crystal	symmetry	case	method	result
HfO2	#137	under biaxial strain of -3.6% in the (001) plane	PET-MAD-S 1.6+D3(BJ) (machine-learned potential)	E(ε) − E(0) 57.98 meV/atom; mean in-plane stress σ∥ (positive = tensile) -24.52 GPa
TlAl2	#164	-	DFT (PBEsol)	volume per atom 20.9 Å³ per atom